Simulation summary

| Crystal | Space group | Case | Theory | Remark | Result |
|---|---|---|---|---|---|
| Co4Ti3Al | Im-3m | - | GGA-PBEsol | - | length of lattice vector a 5.817 angstrom |
| MnFe | P4/mmm, tetragonal | - | DFT-LDA | doubtful | density of states N(E) averaged over approximately EF ± 0.2 eV 1.411 states/eV per atom; Fermi-surface average of vF 3.436 10⁵ m/s |
| bixbyite indium oxide | Ia-3, cubic | point defect v_In^0 (site 1 of 2), supercell of 40 atoms | r²SCAN | - | avg. 1NN radial relaxation around the defect (+ outward, − inward) 0.179 angstrom; largest displacement of a host atom 0.192 angstrom |
| InLiO | Cmmm | under -0.8% of biaxial strain in the (110) plane (on the ordered crystal's own axes) | DFT-LDA | - | length of lattice vector a 4.112 angstrom; unit-cell edge length b 4.181 angstrom; cell parameter along the c axis 4.388 angstrom |